| Crystal | Theory | Barrier to O2 dissociation [eV] | Adsorption energy of dissociatively adsorbed O2 [eV] |
|---|---|---|---|
| O2 on an O-precovered Re monolayer on Os(0001) (3/4 ML O) | PET-MAD (a learned potential) | 0.00 | -7.46 |